the insertion C(OH)(NH2) + H3Si–PH2 → H3Si–C(OH)(NH2)–PH2 was studied in OrbMol (a learned potential, on PBE0 structures), where its well depth of the reactant complex equals 17.48 kJ mol⁻¹, its E(TS) − E(separated reactants) for insertion equals 50.42 kJ mol⁻¹ and its ΔE_rxn equals -89.44 kJ mol⁻¹. the insertion GeH2 + H3Si–NH2 → H3Si–GeH2–NH2 was studied in OrbMol (a learned potential, on PBE0 structures), where its well depth of the reactant complex equals 81.95 kJ mol⁻¹, its E(TS) − E(separated reactants) for insertion equals -1.37 kJ mol⁻¹ and its ΔE_rxn equals -116.82 kJ mol⁻¹. Within OrbMol (a learned potential, on PBE0 structures), the SiH(NH2) + H3Si–Cl insertion reaction is found to have a well depth of the reactant complex of 10.36 kJ mol⁻¹, an E(TS) − E(separated reactants) for insertion of 27.49 kJ mol⁻¹ and a ΔE_rxn of -157.01 kJ mol⁻¹. Within CCSD(T) (Psi4, jul-cc-pV(D+d)Z), the AlCl + H3SiH2Si–Cl insertion reaction is found to have a well depth of the reactant complex of 12.86 kJ mol⁻¹, an E(TS) − E(separated reactants) for insertion of 72.81 kJ mol⁻¹ and a ΔE_rxn of -130.64 kJ mol⁻¹. the SiFI + H3Si–F insertion reaction was studied in OrbMol (a learned potential, on PBE0 structures), where its well depth of the reactant complex equals 20.37 kJ mol⁻¹ and its E(TS) − E(separated reactants) for insertion equals 57.50 kJ mol⁻¹. the insertion AlH + H3Si–OH → H3Si–AlH–OH was studied in OrbMol (a learned potential, on PBE0 structures), where its well depth of the reactant complex equals 34.71 kJ mol⁻¹, its E(TS) − E(separated reactants) for insertion equals 38.47 kJ mol⁻¹ and its ΔE_rxn equals -152.79 kJ mol⁻¹. the insertion CF(OH) + H3Si–NH2 → H3Si–CF(OH)–NH2 was studied in ωB97M-V (PySCF, def2-TZVPD), where its well depth of the reactant complex equals -61.13 kJ mol⁻¹, its E(TS) − E(separated reactants) for insertion equals 51.34 kJ mol⁻¹ and its ΔE_rxn equals -121.33 kJ mol⁻¹. the insertion GeHCl + H3Si–NH2 → H3Si–GeHCl–NH2 was studied in OrbMol (a learned potential, on PBE0 structures), where its well depth of the reactant complex equals 83.50 kJ mol⁻¹, its E(TS) − E(separated reactants) for insertion equals 31.09 kJ mol⁻¹ and its ΔE_rxn equals -88.69 kJ mol⁻¹. Within CCSD(T) (PySCF, jul-cc-pV(D+d)Z), the AlF + ClH2Si–F insertion reaction is found to have a well depth of the reactant complex of 18.64 kJ mol⁻¹, an E(TS) − E(separated reactants) for insertion of 83.78 kJ mol⁻¹ and a ΔE_rxn of -88.24 kJ mol⁻¹. the insertion of AlF into H3Ge-NH2 was studied in OrbMol (a learned potential, on PBE0 structures), where its well depth of the reactant complex equals 43.06 kJ mol⁻¹, its E(TS) − E(separated reactants) for insertion equals 45.81 kJ mol⁻¹ and its ΔE_rxn equals -165.29 kJ mol⁻¹. Within OrbMol (a learned potential, on PBE0 structures), the SiHCl + H3Si–Cl insertion reaction is found to have a well depth of the reactant complex of 26.23 kJ mol⁻¹, an E(TS) − E(separated reactants) for insertion of 9.54 kJ mol⁻¹ and a ΔE_rxn of -181.24 kJ mol⁻¹. Within OrbMol (a learned potential, on PBE0 structures), the insertion CHF + H3Si–NH2 → H3Si–CHF–NH2 is found to have a well depth of the reactant complex of 45.61 kJ mol⁻¹ and a ΔE_rxn of -279.06 kJ mol⁻¹.